formula	space group	functional	reflectance at 450 nm [%]	reflectance at 550 nm [%]	reflectance at 633 nm [%]	reflectance at 650 nm [%]
Pd3Cu2Ag	P4/mmm, No. 123	DFT-r2SCAN	53	60	61	62
LaSc2Cu	P4/mmm, No. 123	DFT-r2SCAN	61	65	64	64
NiAl	C2/m	DFT-r2SCAN	43	40	44	46
TiRhPdZn	F-43m, No. 216	DFT-r2SCAN	49	46	50	51
YZr2Rh2	I4/mmm	DFT-r2SCAN	46	51	51	51
HfTiCoNi	F-43m, No. 216	DFT-r2SCAN	43	45	46	47
NiIrGe2	Pmn21, No. 31	DFT-r2SCAN	48	51	53	53
Ba2PdCuP2	P-6m2, No. 187	DFT-r2SCAN	32	36	32	32
Hf6AuSn	Pm-3, No. 200	DFT-r2SCAN	58	65	69	70
PrNiSi2	Cmcm, No. 63	DFT-r2SCAN	46	48	50	50
Yb2CdSb2	Cmc21, No. 36	r²SCAN+rVV10	48	38	34	34
Ba2Pd3Sn	R-3m	DFT-r2SCAN	42	43	46	48
Sc2Ag3Ga2	Cmmm, No. 65	DFT-r2SCAN	54	57	55	55
Hf2GeSb3	P-4m2, No. 115	DFT-r2SCAN	52	54	52	51
ZrFeBC	P4/nmm	DFT-r2SCAN	48	56	56	56
Sr3Au8	Immm, No. 71	DFT-r2SCAN	39	47	56	57
Sc2Ir2Ga3Al	Cm, No. 8	DFT-r2SCAN	45	52	56	57
Lu2Cu2In	P4/mbm, No. 127	DFT-r2SCAN	46	56	62	62
Pd2IrSe6	C2/m, No. 12	r²SCAN+rVV10	56	57	60	59
Sr2BiS4	Pbam	r²SCAN+rVV10	20	17	12	13
Ba2Pd6GaSi	C2/m, No. 12	DFT-r2SCAN	53	51	48	49
CmIr2	Fd-3m, No. 227	DFT-r2SCAN	63	64	68	67
Hf4CoZn3	P4/mmm	DFT-r2SCAN	50	54	55	55
Sc2Nb2C3	C2/m, No. 12	DFT-r2SCAN	39	39	43	44